Formula; System; Method; Remark; log10 of the Eyring rate constant per bond (s⁻¹) at 80 °C and 1 M preassociated etchant
aqueous oxidation of the Ge-H bond of GeH(GeH3)2-H (a cluster model of germanium) by H2O2 with HF; 3 further explicit waters, etchant at 1 mol/L, its parts already together, one-step oxidation; PBE0-D3(BJ)/SMD//B3LYP-D4; "this method missed its lab check; the change with temperature is unreliable; B3LYP-D4 and ωB97M-V disagree, so the saddle may be misplaced; ωB97M-V's barriers for Ge and SiGe are far above those from measured etch rates"; -5.5